DFT results

When In2Te5 in I4/m, No. 87 is calculated with MACE-MPA-0 (machine-learned potential), the G_VRH is 11.34 GPa, the E_VRH is 26.26 GPa, the single-crystal elastic constant C11 is 24.41 GPa, the single-crystal elastic constant C12 is -1.85 GPa, the single-crystal elastic constant C13 is 9.41 GPa and the single-crystal elastic constant C33 is 46.52 GPa.
We ran GGA-PBE on the (11-20) surface of AuCuSn2 in P-3m1 (4.3 Å film) and found that its work function φ is 4.37 eV.
We ran r²SCAN on the (100) surface of CeAgSb2 in P4/nmm (8.7 Å film) and found that its highest spin magnetic moment among all atomic sites is 0.989 μB.
When Ti2AlGaO6 in R3, No. 146 is calculated with GGA-PBEsol, the density of states N(E) averaged over approximately E_F ± 0.4 eV is 0.506 states/eV per atom, the spin polarisation near the Fermi level is 93.01 %, the frequency of the highest optical mode at Γ in the computed cell is 621.5 1/cm, the highest spin magnetic moment among all atomic sites is 0.675 μB and the excess enthalpy over a mechanical mixture of R3c TiAlO3 and R3c TiGaO3 is 3.148 meV atom⁻¹.
We ran r²SCAN on CoAu in P4/mmm, No. 123 and found that its magnetic moment is 0.99 μB/atom.
We ran LDA (VWN) on a sheet of Tl2O in R-3m (4 layers) and found that its computed minimum direct energy gap is 0.731 eV.
We ran HSE06@PBE on ZnWO4 (001) in P2/c, No. 13 (7.5 Å film) and found that its ionization potential is 8.79 eV.
We ran PET-OMat-S (machine-learned potential) on Br substituting for Te in TaTeF2 in P4/mmm, No. 123 (1 in 8) and found that its substitution energy is -0.72 eV.
We ran GGA-PBEsol on a neutral P interstitial in Na4HgP2 in R-3m (28-atom cell) and found that its cell spin magnetic moment is 1 μB and its highest spin magnetic moment among all atomic sites is 0.166 μB.
We ran GGA-PBEsol on Heusler-type Mn3Si (110) (7.9 Å film) (remark: doubtful: the run may have ended in a false, metastable or unconverged electronic or spin state) and found that its specific surface energy is 3.06 J/m2.
We ran RPBE on rock-salt AlSb and found that its computed band gap is 0.00 eV. Experimentally, AlSb (phase not stated) has a band gap of 1.65 eV (77 K, indirect).
When the (100) surface of Al3PAs2 in I-4m2 (10.0 Å film) is calculated with PBEsol+D3(BJ), the EA is 4.50 eV.